Relaxed structures from a DFT study of In on P's site near the interface of pseudomorphic In0.5Ga0.5As on InP(001)

They can include metastable forms and reference structures, such as a clean host or a free molecule. Learned potentials proposed many of the starting structures, and made any amorphous part.

A periodic cell (As56Ga24In73P39, charge -2), relaxed in HSE06:
192
Lattice="11.8138 0 0 0 11.8138 0 0 0 35.5036" pbc="T T T"
As 4.374 1.565 0.754
As 10.284 1.566 0.755
As 1.53 4.339 0.755
As 7.438 4.343 0.755
As 4.378 7.473 0.756
As 10.28 7.472 0.755
As 7.437 10.247 0.754
As 1.531 10.251 0.756
In 0 0.001 2.193
In 5.907 0 2.191
Ga 2.953 2.953 2.225
Ga 8.86 2.954 2.224
In 0 5.907 2.191
In 5.907 5.907 2.193
Ga 2.954 8.861 2.225
Ga 8.859 8.86 2.225
As 1.598 1.461 3.673
As 7.504 1.461 3.672
As 4.309 4.446 3.672
As 10.216 4.447 3.672
As 1.597 7.367 3.673
As 7.504 7.367 3.673
As 4.31 10.354 3.673
As 10.216 10.353 3.672
In 0.001 2.953 5.125
In 5.907 2.953 5.127
In 0 8.861 5.127
In 5.908 8.861 5.125
Ga 2.954 0.001 5.15
Ga 8.861 0 5.151
Ga 2.954 5.906 5.151
Ga 8.86 5.907 5.15
As 4.322 1.476 6.601
As 10.232 1.476 6.6
As 1.585 4.428 6.6
As 7.491 4.432 6.6
As 4.326 7.383 6.598
As 10.227 7.383 6.6
As 1.585 10.34 6.599
As 7.492 10.336 6.601
In 0.002 0.001 8.085
Ga 2.953 2.953 8.066
Ga 8.862 2.954 8.06
In 5.909 5.908 8.085
In 11.811 5.903 8.078
Ga 2.957 8.863 8.056
Ga 8.86 8.859 8.066
In 5.906 11.812 8.081
As 1.593 1.485 9.536
As 7.501 1.486 9.521
As 4.315 4.422 9.53
As 10.223 4.418 9.53
As 1.592 7.394 9.511
As 7.5 7.392 9.536
As 4.317 10.325 9.53
As 10.224 10.326 9.53
Ga 8.859 0.003 10.989
In 0 2.953 11.025
In 5.912 2.951 11.01
Ga 2.947 5.915 10.982
Ga 8.864 5.904 10.999
In 0.008 8.854 11.007
In 5.907 8.861 11.024
Ga 2.957 11.81 10.999
As 4.33 1.458 12.455
As 10.225 1.453 12.461
As 7.492 4.442 12.459
As 1.582 4.465 12.452
As 4.307 7.368 12.455
As 10.245 7.361 12.455
As 1.589 10.342 12.458
As 7.496 10.362 12.458
Ga 8.86 2.95 13.914
Ga 2.958 2.969 13.884
Ga 2.95 8.856 13.926
Ga 8.878 8.865 13.892
In 5.909 0 13.98
In 0.004 5.91 13.992
In 5.888 5.9 13.956
In 11.807 11.792 13.964
As 1.596 1.518 15.33
As 7.498 7.42 15.331
As 7.506 1.507 15.407
As 4.312 4.388 15.39
As 10.211 4.392 15.397
As 1.6 7.414 15.421
As 4.311 10.307 15.399
As 10.224 10.289 15.405
Ga 2.937 0.04 16.798
Ga 8.824 5.923 16.8
In 0.011 2.923 16.884
In 5.904 2.954 16.928
Ga 2.964 5.891 16.861
In 5.939 8.851 16.882
Ga 8.867 11.804 16.85
In 0.003 8.852 16.963
As 4.361 1.373 18.326
As 10.28 1.375 18.328
As 1.521 4.485 18.295
As 7.451 4.531 18.325
As 4.415 7.295 18.284
As 10.221 7.255 18.294
As 7.45 10.427 18.33
As 1.561 10.492 18.283
In 2.994 8.912 19.84
In 8.845 2.934 19.9
In 2.954 2.964 19.901
In 5.892 5.901 19.948
In 11.759 5.864 19.915
In 8.876 8.855 19.911
In 5.924 0.014 19.951
In 0 11.794 19.957
P 1.471 1.496 21.401
P 7.378 1.498 21.399
P 4.496 4.345 21.408
P 10.298 4.36 21.394
In 1.463 7.432 21.421
P 7.374 7.4 21.401
P 4.476 10.353 21.388
P 10.285 10.37 21.423
In 8.833 0.025 22.874
In 5.932 2.927 22.913
In 0.003 2.966 22.9
In 3.009 5.852 22.889
In 8.874 5.908 22.861
In 5.889 8.855 22.898
In 2.95 11.796 22.859
In 11.751 8.925 22.972
P 4.419 1.463 24.373
P 10.332 1.476 24.375
P 1.503 4.385 24.41
P 7.393 4.44 24.375
P 4.478 7.354 24.414
P 10.265 7.395 24.422
P 7.379 10.341 24.373
P 1.462 10.412 24.427
In 8.866 2.962 25.834
In 0 5.908 25.798
In 2.952 8.859 25.798
In 5.896 11.806 25.834
In 0.006 0.048 25.88
In 2.942 2.917 25.869
In 5.945 5.918 25.873
In 8.813 8.854 25.876
P 7.381 1.477 27.315
P 4.437 4.424 27.322
P 10.345 4.439 27.323
P 1.474 7.384 27.3
P 4.422 10.33 27.324
P 10.329 10.345 27.323
P 1.475 1.483 27.395
P 7.378 7.384 27.395
In 8.855 0.004 28.783
In 5.908 2.951 28.781
In 11.807 2.977 28.806
In 2.951 5.909 28.764
In 8.879 5.903 28.804
In 0 8.86 28.764
In 5.884 8.867 28.805
In 2.957 11.795 28.803
P 4.43 1.482 30.273
P 10.325 1.488 30.273
P 1.486 4.441 30.277
P 7.39 4.418 30.273
P 4.407 7.386 30.276
P 10.346 7.397 30.276
P 1.475 10.316 30.275
P 7.384 10.336 30.273
In 5.908 0.004 31.718
In 11.811 0 31.705
In 2.954 2.956 31.742
In 0.007 5.917 31.722
In 5.904 5.906 31.705
In 8.861 8.863 31.742
In 8.856 2.951 31.755
In 2.944 8.853 31.758
P 1.47 1.456 33.205
P 7.377 1.456 33.221
P 4.436 4.452 33.211
P 10.343 4.454 33.211
P 1.47 7.363 33.231
P 7.377 7.362 33.205
P 4.433 10.358 33.211
P 10.341 10.36 33.211
In 0 2.953 34.65
In 5.907 8.86 34.65
In 2.952 0.001 34.698
In 8.861 -0.001 34.704
In 5.905 2.956 34.655
In 2.957 5.904 34.706
In 8.859 5.908 34.698
In 11.809 8.866 34.658

A periodic cell (As56Ga24In73P39, charge +3, net moment 1 μB), relaxed in HSE06:
192
Lattice="11.8138 0 0 0 11.8138 0 0 0 35.5036" pbc="T T T"
As 4.378 1.563 0.75
As 7.443 4.336 0.75
As 1.536 10.243 0.75
As 10.286 1.563 0.75
As 1.535 4.335 0.751
As 4.379 7.47 0.751
As 10.285 7.469 0.75
As 7.442 10.242 0.75
Ga 2.956 2.95 2.227
Ga 8.863 2.951 2.227
In 0.003 5.903 2.187
In 5.91 5.903 2.187
Ga 2.956 8.858 2.227
Ga 8.863 8.857 2.227
In 0.003 11.81 2.187
In 5.91 11.81 2.186
As 1.598 1.457 3.667
As 7.505 1.456 3.667
As 4.308 4.451 3.667
As 10.215 4.451 3.667
As 1.598 7.364 3.667
As 7.504 7.364 3.667
As 4.309 10.358 3.667
As 10.215 10.358 3.667
In 5.905 2.955 5.119
In 11.812 2.955 5.12
In 5.905 8.862 5.12
In 11.812 8.861 5.119
Ga 2.952 0.004 5.155
Ga 8.859 0.002 5.156
Ga 2.952 5.91 5.156
Ga 8.858 5.909 5.155
As 4.318 1.488 6.598
As 10.225 1.487 6.599
As 1.58 4.43 6.598
As 7.487 4.43 6.597
As 4.318 7.395 6.599
As 10.224 7.394 6.597
As 1.58 10.338 6.596
As 7.487 10.336 6.598
In 5.901 0.006 8.073
In 11.809 0.006 8.073
Ga 2.948 2.961 8.067
Ga 8.854 2.961 8.066
In 5.901 5.913 8.073
In 11.804 5.912 8.072
Ga 2.948 8.872 8.065
Ga 8.855 8.866 8.068
As 1.584 1.489 9.531
As 7.49 1.489 9.529
As 4.307 4.437 9.531
As 10.212 4.436 9.533
As 1.579 7.401 9.524
As 7.491 7.394 9.531
As 4.307 10.346 9.533
As 10.215 10.343 9.531
Ga 2.946 0.016 10.995
Ga 8.851 0.012 10.989
In 5.899 2.963 11.002
In 11.804 2.962 11.001
Ga 2.939 5.925 10.981
Ga 8.848 5.915 10.995
In 5.9 8.871 11
In 11.805 8.872 11.003
As 4.313 1.482 12.468
As 10.216 1.477 12.462
As 1.57 4.465 12.452
As 7.479 4.451 12.467
As 4.303 7.389 12.453
As 10.217 7.384 12.463
As 1.574 10.366 12.464
As 7.481 10.364 12.459
Ga 2.943 2.99 13.884
Ga 8.846 2.958 13.9
In 5.872 5.914 13.935
In 11.795 5.915 13.949
Ga 2.947 8.883 13.893
Ga 8.85 8.878 13.891
In 5.903 0.017 13.951
In 11.797 0.014 13.95
As 1.582 1.549 15.37
As 7.495 1.515 15.405
As 4.293 4.418 15.407
As 10.199 4.413 15.396
As 1.587 7.426 15.381
As 7.468 7.425 15.363
As 4.299 10.33 15.394
As 10.206 10.318 15.395
Ga 8.855 0.007 16.825
Ga 2.96 0.071 16.778
Ga 2.931 5.938 16.811
Ga 8.793 5.904 16.78
In 5.895 2.966 16.891
In 11.79 2.959 16.887
In 0 8.866 16.87
In 5.911 8.888 16.874
As 10.191 7.324 18.249
As 1.506 10.522 18.248
As 4.36 1.402 18.33
As 10.262 1.389 18.331
As 1.552 4.533 18.338
As 7.426 4.534 18.329
As 4.377 7.282 18.326
As 7.439 10.446 18.329
In 3.149 9.151 19.684
In 11.515 5.718 19.755
In 0.013 0.043 19.931
In 5.928 0.042 19.923
In 2.951 2.949 19.909
In 8.812 2.927 19.875
In 8.815 8.848 19.882
In 5.911 5.91 19.954
In 1.63 7.256 21.186
P 10.347 10.311 21.348
P 1.477 1.501 21.405
P 7.383 1.488 21.407
P 10.277 4.334 21.43
P 4.464 4.382 21.407
P 7.376 7.398 21.404
P 4.498 10.368 21.421
In 2.971 0.025 22.855
In 8.855 0.003 22.88
In 0.008 2.929 22.912
In 5.934 2.922 22.94
In 8.826 5.884 22.86
In 5.927 8.85 22.909
In 3.127 5.732 23.115
In 11.555 9.1 23.177
P 4.439 1.448 24.375
P 10.35 1.444 24.362
P 1.475 4.364 24.426
P 7.403 4.416 24.378
P 10.321 7.308 24.386
P 4.497 7.382 24.427
P 1.542 10.339 24.375
P 7.409 10.324 24.361
In 0.01 0.003 25.881
In 2.982 2.896 25.902
In 8.879 2.927 25.857
In 0.031 5.879 25.899
In 5.96 5.873 25.904
In 2.977 8.826 25.897
In 8.847 8.848 25.885
In 5.928 11.792 25.857
P 1.492 1.442 27.349
P 7.397 1.458 27.314
P 4.447 4.409 27.328
P 10.348 4.405 27.324
P 1.489 7.367 27.338
P 4.453 10.324 27.323
P 10.356 10.316 27.314
P 7.41 7.362 27.353
In 0.01 2.936 28.815
In 5.927 2.93 28.807
In 2.973 5.884 28.817
In 8.889 5.881 28.826
In 0.01 8.847 28.816
In 5.918 8.848 28.816
In 2.977 11.782 28.826
In 8.873 11.798 28.801
P 4.441 1.469 30.267
P 10.341 1.465 30.265
P 1.494 4.405 30.267
P 7.401 4.404 30.268
P 4.438 7.375 30.268
P 10.349 7.377 30.274
P 1.493 10.309 30.273
P 7.405 10.318 30.264
In 0.016 5.892 31.728
In 5.921 5.891 31.724
In 0.011 11.8 31.725
In 5.922 11.8 31.725
In 2.967 2.938 31.763
In 8.872 2.936 31.764
In 2.965 8.842 31.768
In 8.871 8.848 31.764
P 1.48 1.444 33.206
P 7.387 1.443 33.21
P 4.445 4.441 33.206
P 10.351 4.44 33.206
P 1.481 7.349 33.212
P 7.386 7.351 33.206
P 4.446 10.348 33.206
P 10.351 10.349 33.207
In 0.008 2.944 34.655
In 5.915 2.944 34.655
In 2.964 5.896 34.707
In 8.869 5.897 34.703
In 0.008 8.851 34.656
In 5.915 8.851 34.655
In 2.962 11.804 34.703
In 8.869 11.804 34.706

A periodic cell (As112Ga48In145P79, charge +2, net moment 2 μB), relaxed in HSE06:
384
Lattice="11.8138 11.8138 0 -11.8138 11.8138 0 0 0 35.5036" pbc="T T T"
As 1.536 4.337 0.749
As 4.373 7.474 0.75
As -7.441 13.381 0.749
As -4.37 16.15 0.75
As 1.537 22.057 0.75
As -1.534 1.568 0.75
As -7.44 7.474 0.752
As -1.534 7.474 0.751
As -4.37 10.243 0.751
As 1.536 10.244 0.751
As 7.442 10.244 0.75
As -1.533 13.38 0.752
As 4.372 13.381 0.752
As 1.536 16.149 0.753
As 7.443 16.151 0.751
As -1.534 19.287 0.75
In 0.001 -0.001 2.181
Ga -2.953 2.953 2.233
Ga 2.954 2.953 2.231
In -5.906 5.906 2.185
In 0.001 5.906 2.183
In 5.908 5.906 2.181
Ga -8.86 8.86 2.233
Ga -2.953 8.859 2.234
Ga 2.954 8.859 2.233
Ga 8.861 8.86 2.232
In -5.906 11.813 2.182
In 0.001 11.812 2.184
In 5.908 11.813 2.183
Ga -2.953 14.766 2.233
Ga 2.954 14.766 2.235
In 0.001 17.72 2.183
As -1.598 4.455 3.674
As 4.309 4.455 3.672
As -4.31 7.361 3.675
As 1.597 7.361 3.673
As -7.505 10.362 3.673
As -1.598 10.361 3.675
As 4.309 10.361 3.674
As 10.216 10.362 3.672
As -10.217 13.268 3.671
As -4.31 13.267 3.673
As 1.596 13.267 3.675
As 7.504 13.268 3.674
As -1.598 16.268 3.673
As 4.309 16.268 3.675
As -4.311 19.174 3.672
As 1.597 19.175 3.673
In 0 2.955 5.115
In -5.908 8.862 5.116
In 0 8.861 5.116
In 5.906 8.861 5.115
In -5.908 14.769 5.114
In -0.001 14.769 5.117
In 5.906 14.768 5.117
In -0.001 20.676 5.114
Ga -2.954 5.909 5.16
Ga 2.953 5.908 5.158
Ga -8.861 11.817 5.157
Ga -2.955 11.815 5.159
Ga 2.953 11.815 5.16
Ga 8.86 11.815 5.158
Ga -2.956 17.722 5.157
Ga 2.952 17.723 5.16
As -4.324 4.425 6.606
As 1.583 4.425 6.606
As -1.586 7.395 6.607
As 4.321 7.395 6.606
As -10.232 10.334 6.603
As -4.325 10.332 6.607
As 1.582 10.331 6.607
As 7.489 10.331 6.605
As -7.494 13.303 6.605
As -1.588 13.302 6.607
As 4.32 13.302 6.607
As 10.228 13.302 6.605
As -4.326 16.239 6.604
As 1.581 16.239 6.607
As -1.588 19.209 6.603
As 4.32 19.21 6.607
In -0.001 0.004 8.068
Ga -2.954 2.957 8.069
Ga 2.952 2.958 8.07
In -5.91 5.911 8.068
In -0.002 5.91 8.068
In 5.904 5.91 8.068
Ga -8.864 8.869 8.068
Ga -2.956 8.864 8.071
Ga 2.952 8.864 8.07
Ga 8.858 8.863 8.07
In -5.91 11.819 8.068
In -0.003 11.817 8.069
In 5.905 11.816 8.068
Ga -2.958 14.772 8.07
Ga 2.951 14.772 8.07
In -0.007 17.725 8.068
As -1.595 4.436 9.54
As 4.312 4.436 9.541
As -4.32 7.388 9.54
As 1.589 7.387 9.539
As -7.504 10.347 9.54
As -1.597 10.344 9.541
As 4.312 10.342 9.54
As 10.22 10.342 9.538
As -10.224 13.295 9.54
As -4.322 13.297 9.539
As 1.587 13.295 9.539
As 7.497 13.293 9.537
As -1.599 16.251 9.54
As 4.311 16.251 9.539
As -4.318 19.2 9.539
As 1.583 19.208 9.533
In -0.003 2.958 10.999
Ga -2.959 5.911 11
Ga 2.95 5.913 11.001
In -5.912 8.868 10.998
In -0.004 8.866 10.998
In 5.906 8.865 10.999
Ga -8.864 11.823 11.006
Ga -2.96 11.822 11.001
Ga 2.951 11.822 10.999
Ga 8.859 11.818 10.998
In -5.912 14.773 11.004
In -0.006 14.773 10.999
In 5.905 14.772 10.996
Ga -2.959 17.726 11.005
Ga 2.943 17.734 10.99
In -0.004 20.682 11.004
As -4.327 4.442 12.472
As 1.581 4.443 12.474
As -1.592 7.386 12.471
As 4.321 7.382 12.473
As 7.49 10.349 12.471
As -10.234 10.354 12.477
As -4.332 10.356 12.472
As 1.578 10.353 12.471
As -7.497 13.294 12.482
As -1.595 13.294 12.473
As 4.319 13.293 12.471
As 10.227 13.288 12.472
As -4.33 16.257 12.479
As 1.574 16.269 12.461
As -1.589 19.196 12.475
As 4.306 19.205 12.463
Ga 2.947 2.965 13.922
In -0.013 5.909 13.946
Ga -8.869 8.868 13.92
Ga -2.964 8.87 13.907
Ga 2.956 8.876 13.904
Ga 8.861 8.87 13.914
In -0.009 11.823 13.949
In 5.91 11.824 13.947
Ga -2.96 14.776 13.922
Ga 2.95 14.794 13.893
Ga 8.854 14.766 13.909
In 5.882 17.724 13.933
In -0.007 0.007 13.959
In 5.899 5.913 13.961
In -5.914 11.821 13.962
In -0.005 17.729 13.961
As -1.606 4.413 15.405
As 4.303 4.417 15.425
As -4.349 7.423 15.379
As 1.592 7.415 15.392
As -7.514 10.326 15.413
As -1.609 10.325 15.405
As 4.308 10.326 15.404
As 10.217 10.316 15.411
As -10.216 13.32 15.415
As -4.317 13.321 15.415
As 7.502 13.318 15.409
As 1.582 13.353 15.376
As -1.605 16.231 15.413
As 4.299 16.232 15.402
As -4.306 19.219 15.407
As 1.592 19.227 15.411
Ga -3.02 5.899 16.79
Ga 2.937 5.933 16.833
Ga 8.861 11.816 16.84
Ga 2.966 11.882 16.787
Ga 2.946 17.728 16.847
In -0.019 2.946 16.89
In -5.926 8.865 16.898
In 0 8.865 16.866
In 5.928 8.885 16.877
Ga -8.869 11.816 16.86
Ga -2.961 11.821 16.851
In -5.91 14.772 16.908
In -0.004 14.784 16.899
In 5.898 14.777 16.882
Ga -2.952 17.73 16.859
In -0.001 20.677 16.902
As -4.386 4.524 18.334
As -1.62 7.328 18.26
As 4.387 7.285 18.34
As -10.282 10.429 18.345
As -4.389 10.44 18.335
As 7.451 10.434 18.342
As 1.502 10.52 18.257
As -7.449 13.208 18.345
As -1.546 13.214 18.335
As 4.37 13.213 18.332
As 10.277 13.193 18.343
As -4.379 16.343 18.343
As 1.53 16.346 18.339
As -1.533 19.109 18.344
As 4.361 19.111 18.34
As 1.549 4.526 18.355
In 3.156 9.159 19.692
In -0.307 5.712 19.766
In -3.012 8.847 19.888
In -5.924 11.811 19.947
In 0.014 11.868 19.936
In 5.946 11.862 19.924
In -8.866 14.744 19.924
In 8.806 14.723 19.876
In -2.951 14.784 19.899
In 2.958 14.788 19.887
In 0.001 17.727 19.949
In 5.885 17.715 19.935
In -2.941 20.679 19.898
In 2.946 20.673 19.903
In -0.005 23.617 19.947
In -5.882 17.728 19.969
In 1.629 7.259 21.182
P -1.484 10.328 21.346
P 1.471 1.48 21.41
P -1.547 4.33 21.439
P -4.461 7.401 21.401
P 7.398 7.405 21.408
P -7.382 10.313 21.404
P 4.502 10.378 21.428
P -4.429 13.304 21.385
P 1.474 13.336 21.4
P 7.374 13.312 21.431
P -7.338 16.185 21.404
P -1.468 16.226 21.403
P 4.432 16.225 21.406
P 1.469 19.22 21.406
P -1.469 22.128 21.409
In -3.01 5.89 22.85
In 2.964 11.859 22.843
In 0.006 2.914 22.907
In -5.924 8.859 22.907
In 5.943 8.852 22.902
In -8.858 11.798 22.876
In -2.973 11.833 22.872
In 8.868 11.804 22.872
In -5.868 14.729 22.929
In 0 14.783 22.906
In 5.894 14.774 22.907
In -2.938 17.718 22.875
In 2.948 17.724 22.864
In 0.002 20.671 22.905
In 3.136 5.722 23.091
In -0.273 9.112 23.155
P 1.473 4.37 24.415
P -1.498 7.315 24.374
P 4.492 7.383 24.414
P -10.332 10.337 24.362
P -4.416 10.329 24.351
P 1.534 10.343 24.361
P 7.396 10.341 24.366
P -7.379 13.264 24.363
P -1.468 13.272 24.35
P 4.426 13.284 24.369
P 10.332 13.272 24.369
P -4.405 16.24 24.363
P 7.378 16.243 24.372
P 1.484 16.253 24.359
P -1.476 19.189 24.362
P 4.421 19.186 24.36
In -5.897 11.798 25.846
In 5.913 11.81 25.839
In -2.938 14.755 25.846
In 2.954 14.775 25.838
In 8.86 14.758 25.84
In 0.005 17.721 25.841
In 5.893 17.717 25.841
In -2.942 20.67 25.843
In 2.952 20.668 25.841
In 0.003 23.613 25.845
In 0.026 5.884 25.882
In 2.973 8.83 25.878
In -2.98 8.856 25.868
In 0.002 11.831 25.862
In -8.836 14.708 25.889
In -5.848 17.694 25.889
P -1.477 4.417 27.314
P -4.437 7.364 27.317
P 1.484 7.373 27.329
P -7.377 10.326 27.308
P -1.465 10.323 27.302
P 4.44 10.335 27.312
P -10.341 13.26 27.333
P -4.421 13.279 27.306
P 1.491 13.288 27.313
P 7.383 13.285 27.309
P -7.369 16.23 27.317
P -1.465 16.236 27.308
P 4.43 16.24 27.313
P -4.402 19.198 27.333
P 1.478 19.193 27.311
P -1.472 22.145 27.314
In 0.003 2.942 28.797
In -2.949 5.896 28.798
In 2.97 5.889 28.805
In -5.907 8.856 28.794
In 0.002 8.856 28.803
In 5.916 8.855 28.796
In -8.85 11.792 28.803
In -2.947 11.806 28.79
In 2.962 11.806 28.797
In 8.863 11.808 28.789
In -5.892 14.751 28.797
In 0.003 14.763 28.792
In 5.909 14.762 28.787
In -2.932 17.709 28.803
In 2.953 17.718 28.79
In 0.005 20.668 28.79
P 1.486 4.413 30.258
P -1.479 7.383 30.258
P 4.433 7.385 30.258
P -4.418 10.322 30.253
P 1.487 10.325 30.258
P 7.393 10.327 30.258
P -7.382 13.288 30.258
P -1.476 13.288 30.253
P 4.43 13.294 30.256
P 10.332 13.291 30.258
P -4.416 16.228 30.258
P 1.487 16.23 30.256
P 7.39 16.229 30.257
P -1.471 19.2 30.263
P 4.428 19.197 30.257
P 1.485 22.131 30.263
In 0.005 5.9 31.717
In -5.899 11.806 31.716
In 0.004 11.809 31.717
In 5.911 11.81 31.716
In -5.898 17.713 31.716
In 0.008 17.714 31.719
In 5.91 17.715 31.715
In 0.003 23.622 31.715
In -2.95 8.855 31.755
In 2.958 8.854 31.755
In -8.854 14.758 31.754
In -2.947 14.758 31.754
In 2.957 14.762 31.753
In 8.862 14.762 31.754
In -2.949 20.669 31.752
In 2.958 20.665 31.757
P -1.469 4.448 33.201
P 4.44 4.447 33.2
P -4.434 7.357 33.202
P 1.474 7.358 33.202
P -7.373 10.353 33.202
P -1.468 10.354 33.202
P 4.439 10.355 33.202
P 10.345 10.355 33.202
P -10.34 13.264 33.201
P -4.431 13.263 33.203
P 1.474 13.265 33.202
P 7.379 13.266 33.203
P -1.467 16.259 33.202
P 4.438 16.261 33.202
P -4.432 19.172 33.202
P 1.476 19.169 33.206
In 0.003 2.95 34.654
In -2.951 5.903 34.703
In 2.957 5.903 34.702
In -5.904 8.856 34.656
In 0.003 8.856 34.656
In 5.91 8.857 34.654
In -8.857 11.81 34.701
In -2.949 11.809 34.704
In 2.956 11.81 34.703
In 8.863 11.811 34.702
In -5.903 14.763 34.654
In 0.003 14.763 34.657
In 5.909 14.764 34.656
In -2.95 17.716 34.702
In 2.958 17.715 34.706
In 0.003 20.67 34.655
